DFT results

A neutral S self-interstitial in Mg3CdZn4S8 (Cm, #8) (32-atom cell) was studied in hybrid DFT (HSE06), where its calculated widest gap near the Fermi level equals 2.800 eV and its calculated gap between filled and empty levels equals 2.800 eV. Measurements on undoped YNbO4 (C2/c) find an optical gap of 4.3 eV (luminescence excitation spectrum). Zn substituting for Nb in fergusonite YNbO4 (C2/c) (1 in 4) was studied in vdW-DF2, where its calculated widest gap near the Fermi level equals 3.101 eV and its calculated gap between filled and empty levels equals 0.000 eV.